{"formula": "A-type lanthanum oxide", "case": "hafnium-for-lanthanum substitution adjacent to a strontium-for-lanthanum substitution (HfLa–SrLa), charge +1, spin 1/2, about C1 symmetry, nucleus: La with 8 O at 2.34 to 2.86 Å, 2.81 Å from the atom with the most spin", "xc": "PBEsol on HSE06 geometries", "remark": "a lower, rearranged state exists; the isotropic part lacks core polarization", "isotropic ¹³⁹La hyperfine coupling a [MHz]": -11.9, "axial ¹³⁹La hyperfine coupling b (A∥ = a + 2b) [MHz]": -0.90}